DFT results

| Crystal | Symmetry | Functional | Lowest zone-centre optic mode frequency (negative when imaginary) [cm-1] |
|---|---|---|---|
| CrNi₆P | P4/mmm, #123 | MACE-MPA-0 (machine-learned potential) | 75.84 |